r²SCAN with a full core hole gives an O atom (neighbours Ga at 1.88 Å (which has 4 O), Ga at 1.89 Å (4 O), Ga at 1.95 Å (5 O); 1.97 Å from the defect) at an O vacancy (charge +2; the missing O was bonded to 2 Ga; nearest metals Ga at 2.4 Å, Ga at 2.7 Å, Ga at 3.0 Å, Ga at 3.3 Å and Ga at 3.5 Å) in Ga₂O₃ (amorphous) (remark: such values missed their lab check; a learned potential made the glass) a change in oxygen K-edge X-ray absorption onset energy from that of the same atom without the defect of -0.24 eV and a shift of the intensity-weighted mean energy of the O K-edge absorption vs. the same atom with the defect absent of -0.36 eV.
optB88-vdW//rev-vdW-DF2 predicts that the reaction RuCl(CO)2* → RuCl(CO)* + CO* on Ru/Si-terminated CsCl-type RuSi(110) (remark: the same calculation in rev-vdW-DF2 missed its lab check) has a transition-state energy relative to the adsorbed reactant of 0.77 eV.
RPBE//rev-vdW-DF2 gives an adlayer of cymene on Ru(10-11) (1.59 nm² cell, cymene: p-cymene) (remark: not checked against measurements; at best metastable in rev-vdW-DF2; a forced packing, past saturation) an integral adsorption energy per adsorbate at 3.2 nm⁻² (negative if bound) of 2.75 eV and an integral adsorption energy per adsorbate at 3.8 nm⁻² (negative if bound) of 4.02 eV.
r²SCAN on HSE06 geometries predicts that the vacancy-H pair (V_Ga–Hᵢ) in wurtzite GaN (charge 0, spin 1, about Cs symmetry, nucleus: N with 3 Ga at 1.93 to 1.94 Å, with the most spin, mean of 2 alike) (remark: in a test radical the isotropic part was over 25% off the all-electron value) has a ¹⁴N Fermi contact hyperfine constant of 28.3 MHz and an axial part b of the ¹⁴N hyperfine interaction (A∥ = a_iso + 2b) of 17.8 MHz.